r²SCAN gives neutral aluminum on the copper site (Al_{Cu}) (next to 4 Al, 6 Cu and 2 Ni) in tetragonal NiCu₅Al₂ (space group P4/mmm, No. 123) (periodic cell with 32 atoms) a mean radial displacement of the defect's first coordination shell (positive outward) of 0.015 Å and a maximum host-atom displacement of 0.129 Å.
BEEF-vdW predicts that Ti₂AlC MAX phase (space group P6₃/mmc, No. 194) has a mean density of states in a window of roughly ±0.4 eV centred on EF of 0.410 states/eV per atom.
GGA-PBEsol gives the neutral titanium vacancy (V_{Ti}) (site 1 of 2) in orthorhombic ZrTi₂GeO₈ (space group Cmm2, No. 35) (48-atom supercell, elemental reference states) a formation energy E_f of 14.89 eV.
Measurements on undoped TiS2 (1T, P-3m1) find a band gap of 0.17 eV. HSE06+D3(BJ) predicts that a substitutional lanthanum impurity at the titanium site (La_{Ti}) in 1T-TiS₂ (on 1 of 9 sublattice sites) has a theoretical width of the largest electronic gap close to EF of 0.680 eV and a theoretical gap between the highest occupied and lowest unoccupied levels of 0.000 eV.